Calculated properties

RbLiTeBr6 [P312] by GGA-PBEsol -> electron effective mass m* 1.57 m₀
rhombohedral CdTlP3O6 [R3] by r²SCAN -> electron effective mass m* 0.91 m₀
trigonal Sn3S4Se2 [P3m1] by PBEsol+SOC -> electron effective mass m* 0.38 m₀
rhombohedral MgHg3S2Te2 [R3m] by HISS (remark: doubtful: the gap is so narrow that the bands may be inverted) -> electron effective mass m* 0.07 m₀
trigonal magnesium cadmium mercury sulfide MgCd3Hg2S6 [P3m1] by N12 -> electron effective mass m* 0.13 m₀
orthorhombic rubidium niobium oxide Rb3NbO4 [Imm2] by AM05 -> electron effective mass m* 0.58 m₀
Au2B2STe2Se [C2] by GGA-PBEsol -> electron effective mass m* 0.21 m₀
CsRb3Te2 [P-4m2] by r²SCAN -> electron effective mass m* 0.32 m₀
rhombohedral magnesium aluminum niobium oxide Mg2AlNbO6 [R3] by HSE (remark: doubtful) -> electron effective mass m* 3.21 m₀
rhombohedral Cd5SSe4 [R3m] by HISS -> electron effective mass m* 0.14 m₀
monoclinic LiAl2S3I [Cm] by optB88-vdW -> electron effective mass m* 0.50 m₀
tetragonal magnesium cadmium selenide MgCd4Se5 [I-4] by HLE17 -> electron effective mass m* 0.17 m₀
CsCdHgGaSe4 [C2] by DFT-LDA -> electron effective mass m* 0.17 m₀
rhombohedral barium lutetium oxide Ba3Lu4O9 [R32] by r2SCAN+D3(BJ) -> electron effective mass m* 0.60 m₀
monoclinic intermetallic K3RbAg2Bi2 [Pm] by r²SCAN -> electron effective mass m* 0.20 m₀
rhombohedral GaAl4P2As3 [R3m] by DFT-LDA -> electron effective mass m* 0.34 m₀